Hg2Ti3C2 (R-3m), (0001) face by the study of adsorption in HSE06+D4 (starting from r2SCAN's structures) → energy change on oxygen adsorption using the HSE06 hybrid functional with Grimme's D4 dispersion 1.91 eV
Al4Zn (R-3m), (0001) face by the study of adsorption in HSE06+D4 (starting from r2SCAN's structures) → energy change on oxygen adsorption using the HSE06 hybrid functional with Grimme's D4 dispersion -1.86 eV
Ba3GaN3 (P21/c), (100) surface by the study of adsorption in HSE06+D4 (starting from r2SCAN+rVV10's structures) → energy change on oxygen adsorption using the HSE06 hybrid functional with Grimme's D4 dispersion 0.31 eV, energy change on sulfur adsorption using the HSE06 hybrid functional with Grimme's D4 dispersion -2.33 eV, difference in adsorption energies ΔE_ads(O) − ΔE_ads(S) from D4-corrected HSE06 2.65 eV
MnGaO3 (P-1), (100) surface, slab: large by the study of adsorption in HSE06+D4 (starting from r2SCAN's structures) → energy change on oxygen adsorption using the HSE06 hybrid functional with Grimme's D4 dispersion 3.90 eV
Nb9NaC6S6 (P-31m), (0001) face by the study of adsorption in HSE06+D4 (starting from r2SCAN's structures) → energy change on oxygen adsorption using the HSE06 hybrid functional with Grimme's D4 dispersion 1.50 eV
Sr2Ba4C9 (C2/m), (13-1) face by the study of adsorption in HSE06+D4 (starting from r2SCAN's structures) → energy change on oxygen adsorption using the HSE06 hybrid functional with Grimme's D4 dispersion -0.65 eV, energy change on sulfur adsorption using the HSE06 hybrid functional with Grimme's D4 dispersion -1.99 eV, difference in adsorption energies ΔE_ads(O) − ΔE_ads(S) from D4-corrected HSE06 1.34 eV
Mo2Ta2KSi8N16 (Amm2), (100) face by the study of adsorption in HSE06+D4 (starting from r2SCAN's structures) → energy change on oxygen adsorption using the HSE06 hybrid functional with Grimme's D4 dispersion 2.96 eV
Cd8V16C11 (R-3m), (0001) face by the study of adsorption in HSE06+D4 (starting from r2SCAN's structures) → energy change on oxygen adsorption using the HSE06 hybrid functional with Grimme's D4 dispersion 1.73 eV
ZnIn2GeN4 (Pmn21), (110) surface by the study of adsorption in HSE06+D4 (starting from r2SCAN's structures) → energy change on oxygen adsorption using the HSE06 hybrid functional with Grimme's D4 dispersion 2.17 eV, energy change on sulfur adsorption using the HSE06 hybrid functional with Grimme's D4 dispersion -0.91 eV, difference in adsorption energies ΔE_ads(O) − ΔE_ads(S) from D4-corrected HSE06 3.08 eV
Ba3SrTe2Se2 (R-3m), (01-18) surface by the study of adsorption in HSE06+D4 (starting from r2SCAN+rVV10's structures) → energy change on oxygen adsorption using the HSE06 hybrid functional with Grimme's D4 dispersion 1.56 eV, energy change on sulfur adsorption using the HSE06 hybrid functional with Grimme's D4 dispersion 0.13 eV, difference in adsorption energies ΔE_ads(O) − ΔE_ads(S) from D4-corrected HSE06 1.43 eV
chalcopyrite BeSiAs2, (110) face by the study of adsorption in HSE06+D4 (starting from r2SCAN's structures) → energy change on oxygen adsorption using the HSE06 hybrid functional with Grimme's D4 dispersion -0.04 eV, energy change on sulfur adsorption using the HSE06 hybrid functional with Grimme's D4 dispersion -0.38 eV, difference in adsorption energies ΔE_ads(O) − ΔE_ads(S) from D4-corrected HSE06 0.34 eV
Y2Se3 (Fddd), (010) surface by the study of adsorption in HSE06+D4 (starting from r2SCAN's structures) → energy change on oxygen adsorption using the HSE06 hybrid functional with Grimme's D4 dispersion 1.02 eV, energy change on sulfur adsorption using the HSE06 hybrid functional with Grimme's D4 dispersion -0.35 eV, difference in adsorption energies ΔE_ads(O) − ΔE_ads(S) from D4-corrected HSE06 1.37 eV